Calculated properties

| compound | functional | remark | solute segregation energy from the preferred site in bulk iridium (negative for binding) [eV] |
|---|---|---|---|
| boundary diffusion of Ru along the Σ5 (001) TGB in face-centered cubic Ir | RPBE | the same calculation in r2SCAN missed its lab check; not relaxed in its magnetic state | -0.04 |